crystal, case, method, remark, result
"MeOH adsorbed on aminated monoclinic HfO2(001), with 3.8 bridging NH2 and 3.8 bridging OH per nm²", molecularly adsorbed at 0.95 per nm², RPBE-D3//r²SCAN+rVV10, "not checked against measurements; the surface is metastable, as it has a lower form", adsorption energy (negative if bound) -0.75 eV
elementary step CH₃CH₂CH₂* → CH₃CH₂CH* + H* on the Ru/Si-terminated (110) surface of RuSi in the CsCl structure type, -, harmonic transition-state theory on r²SCAN+rVV10//rev-vdW-DF2, the same calculation in rev-vdW-DF2 missed its lab check on barriers, "base-10 logarithm of the forward reaction rate constant in s⁻¹ at 200 °C 6.9; base-10 logarithm of the forward reaction rate constant in s⁻¹ at 300 °C 7.9; base-10 logarithm of the forward reaction rate constant in s⁻¹ at 400 °C 8.6; log10 of the reverse rate coefficient in s⁻¹ per surface site at 300 °C, for unit coverages of the reacting species 9.6"
isolated Rh adatom at an Ge-alloyed A-type step edge on Rh(111) (Ge in alternate edge sites), -, transition-state theory on RPBE with PBEsol's prefactor, "the same calculation in r2SCAN+rVV10 missed its lab check on barriers; the adatom is metastable, as it's lower once it enters or rearranges the surface; the added element's arrangement is assumed", "downhill hop rate across the step edge, per path, 25 °C 94 s⁻¹; downhill hop rate across the step edge, per path, 100 °C 12000 s⁻¹; downhill hop rate across the step edge, per path, 250 °C 3.2e+06 s⁻¹; downhill hop rate across the step edge, per path, 400 °C 6.9e+07 s⁻¹"
Ni monomer on Ag(111), -, r²SCAN+rVV10, -, "d(ad–Ag), shortest, most stable site 2.53 Å; vertical distance above the outermost atom of the clean surface, at the minimum-energy site 1.86 Å; Bader charge at the preferred adsorption site 0.12 e; Hirshfeld spin moment (absolute value) of the adsorbed atom at its global-minimum adsorption site 1.10 Bohr magnetons; energy in the hcp hollow less that in the fcc hollow 0.010 eV"
the reaction MoI4(g) + 1/2 Si2H6(g) → Mo(s) + SiI4(g) + 3/2 H2(g), -, CCSD(T) with measured sublimation enthalpies, -, reaction enthalpy ΔH at T = 298 K -2.57 eV
Ga-doped tetragonal (P42/nmc) Hf₀.₅Zr₀.₅O₂ with Ga on 6.25% of cation sites and compensating vacancies on 1.56% of O sites, "polar-phase (111) in-plane lattice, ε∥ = +2%, this phase in its lowest-energy epitaxial orientation, single quasirandom Hf₁₅Zr₁₅Ga₂O₆₃ supercell", r²SCAN+rVV10, "the tetragonal cell is distorted, and is tetragonal only on average", mean qB(Ga) 1.99 e; mean qB(Hf) 2.72 e; mean qB(Zr) 2.70 e; mean qB(O) -1.35 e
"monoclinic (P21/c) HfO2 with La on 12.5% of the cation sites and compensating vacancies on 3.12% of the O sites, with the dopants clustered on neighbouring sites", "stress-free, Hf28La4O62 cell", DFT-PBEsol, not checked against measurements, average ion-clamped dielectric constant ε∞ 4.89
"amorphous Si₃₆N₂₂C₂₈H₅₄ (SiCN:H, [H] = 39 at.%)", "reaction Si-CH3 + HF → Si-F + CH4 of one molecule with one Si-CH3 bond, one site picked for a low-lying product, d(Si–C) = 1.85 Å, attacked Si bound to 2 N + 2 C, leaving C to 3 H + 1 Si, ∠Si–C–X = 108°, 110°, 114°", r²SCAN on r²SCAN+rVV10 geometries, the same calculation in r2SCAN+rVV10 missed its lab check on reaction energies; the glass is a bond-switching model, "energy change on reaction (starting from the free gas and the empty glass, by-product lost to the gas phase, negative if energetically favoured) -2.37 eV"
amorphous indium gallium zinc oxide with an atomic ratio of In:Ga:Zn = 4:2:3, "Ga atom (bonded to 5 O at 1.84 to 2.08 Å), sample 1, generated by quenching, no defect introduced", HSE06 on r²SCAN geometries, "such values missed their lab check; a learned potential made the glass; the sign means little, as η is near 1", ⁷¹Ga quadrupole coupling constant (C_Q) -19.6 MHz
Al(N(CH3)3) adsorbed on Ir(111), -, r²SCAN+rVV10//rev-vdW-DF2, the same calculation in rev-vdW-DF2 missed its lab check, "E_form using solid Al and CH₄, NH₃ and H₂ gases as references -0.50 eV"
aqueous cleavage of the Si-O bond of Si(OSi(OH)3)F2-OSi(OH)3 (a cluster model of SiO2) by H3PO4, "3 additional explicit water molecules, 1 M etchant, associative pathway, not the lowest path found", PBE0-D3(BJ)/SMD//B3LYP-D4, this method missed its lab check, Gibbs free energy barrier at 25 °C (largest rise from the reactants or any preceding minimum) 48.4 kJ mol⁻¹
adsorbed HfF₄ on clean Cu₂O(111), molecularly adsorbed at 0.81 per nm², HSE06-D3//r²SCAN+rVV10, "not checked against measurements; distant slab atoms move, so it may depend on the cell's size; the surface is metastable, as it has a lower form", adsorption energy (negative if bound) -2.45 eV